gaseous NiF, name: nickel monofluoride by ωB97X-D3(BJ) → Hirshfeld partial charge on nickel 0.40 e, Hirshfeld partial charge on fluorine -0.40 e, integrated spin density on the Ni atom (Hirshfeld partitioning) 0.99, integrated spin density on the F atom (Hirshfeld partitioning) 0.01
gaseous NiBr⁻, triplet, anion of: nickel monobromide by ωB97X-D3(BJ) (remark: a ground state's spin is unsure) → Hirshfeld partial charge on nickel -0.47 e, Hirshfeld partial charge on bromine -0.53 e, integrated spin density on the Ni atom (Hirshfeld partitioning) 1.92, integrated spin density on the Br atom (Hirshfeld partitioning) 0.08
gaseous Ni(OMe)2, name: dimethoxonickel by ωB97X-D3(BJ) → Hirshfeld partial charge on nickel 0.45 e, stockholder (Hirshfeld) charge per MeO ligand -0.23 e, integrated spin density on the Ni atom (Hirshfeld partitioning) 1.53, Hirshfeld spin population per methoxide ligand 0.24
gaseous NiCp(OH), name: (cyclopentadienyl)(hydroxo)nickel by ωB97X-D3(BJ) → Hirshfeld partial charge on nickel 0.31 e, Hirshfeld (stockholder) charge of coordinated cyclopentadienyl -0.05 e, Hirshfeld partial charge of the OH fragment -0.27 e, integrated spin density on the Ni atom (Hirshfeld partitioning) 1.49, Cp spin population (Hirshfeld) 0.31, Hirshfeld spin on the coordinated OH group 0.21
gaseous NiCl(NH2)⁻, doublet, anion of: amidochloronickel by ωB97X-D3(BJ) → Hirshfeld partial charge on nickel -0.13 e, Hirshfeld partial charge on chlorine -0.48 e, Hirshfeld partial charge on the amido ligand -0.38 e, integrated spin density on the Ni atom (Hirshfeld partitioning) 0.91, integrated spin density on the Cl atom (Hirshfeld partitioning) 0.03, Hirshfeld spin population ρs(amido) 0.06
gaseous NiF(dmap), name: (1-dimethylamino-2-propoxo)fluoronickel by ωB97X-D3(BJ) → Hirshfeld partial charge on nickel 0.40 e, Hirshfeld partial charge on fluorine -0.38 e, Hirshfeld charge on the 1-dimethylamino-2-propoxo ligand -0.02 e, integrated spin density on the Ni atom (Hirshfeld partitioning) 1.65, integrated spin density on the F atom (Hirshfeld partitioning) 0.09, Hirshfeld spin population on the 1-dimethylamino-2-propoxo ligand 0.27
gaseous NiO(OH), name: hydroxooxonickel by ωB97X-D3(BJ) → Hirshfeld partial charge on nickel 0.52 e, Hirshfeld (stockholder) charge of the terminal O directly attached to the central Ni -0.27 e, Hirshfeld partial charge of the OH fragment -0.25 e, integrated spin density on the Ni atom (Hirshfeld partitioning) 1.76, Hirshfeld spin population ρ_spin of the single-atom O substituent on the central Ni 1.07, Hirshfeld spin on the coordinated OH group 0.16
gaseous Ni(CO)3⁻, doublet, anion of: tricarbonylnickel by ωB97X-D3(BJ) → Hirshfeld partial charge on nickel -0.23 e, Hirshfeld charge q(CO) of each carbonyl ligand -0.26 e, integrated spin density on the Ni atom (Hirshfeld partitioning) 0.13, sum of the C and O Hirshfeld spin populations in each carbonyl ligand 0.29
gaseous NiCl2⁺, doublet, cation of: nickel dichloride by ωB97X-D3(BJ) (remark: a ground state's spin is unsure) → Hirshfeld partial charge on nickel 0.79 e, net charge on each Cl atom from Hirshfeld population analysis 0.10 e, integrated spin density on the Ni atom (Hirshfeld partitioning) 1.64, Hirshfeld ρs per Cl atom -0.32
gaseous NiMe2⁻, doublet, anion of: dimethylnickel by ωB97X-D3(BJ) → Hirshfeld partial charge on nickel -0.08 e, Hirshfeld group charge of each methyl ligand -0.46 e, integrated spin density on the Ni atom (Hirshfeld partitioning) 1.02, Hirshfeld ρs per Me ligand -0.01
gaseous Ni(CO)2(thf)⁺, doublet, cation of: dicarbonyl(tetrahydrofuran)nickel by ωB97X-D3(BJ) → Hirshfeld partial charge on nickel 0.23 e, Hirshfeld charge q(CO) of each carbonyl ligand 0.20 e, Hirshfeld charge on the tetrahydrofuran ligand 0.38 e, integrated spin density on the Ni atom (Hirshfeld partitioning) 0.91, sum of the C and O Hirshfeld spin populations in each carbonyl ligand 0.02, Hirshfeld spin population on the tetrahydrofuran ligand 0.05